At the transition-state theory on optB88-vdW//r²SCAN+rVV10 (no better than guessing on published processes) level, the initial uptake of MoO2Cl2 after the inhibitor pyridine (100 Pa; a full layer wherever it stays) on adsorbate-free C54-TiSi2(001) with respect to amorphous HfO2 with 6.7 surface OH groups/nm² (precursor partial pressure 10 Pa) (remark: r2SCAN+rVV10 missed its lab check on sticking probabilities; first steps on ideal surfaces, not a film's selectivity; one patch of a glass that a learned potential made; the slab has a lower form; this approach missed its lab check on selectivity; uptake on TiSi2(001) is rough) shows an orders of magnitude in uptake-rate ratio, TiSi2(001) over HfO2, at 250 °C of -0.3.